Simulation summary

Compound	Symmetry	System	Theory	Remark	Magnetic moment [Bohr magnetons per atom]
Fe4Pt5Ni	No. 123	-	r²SCAN	-	1.6
Ba2IrBiO6	No. 2	-	r²SCAN	doubtful	0.2
MgCo5Ga4	P4/mmm	(110) surface, 8.1 Å film	HISS	-	0.8
NbMnFeAl(110)	No. 216	10.4 Å film	LDA	-	0.4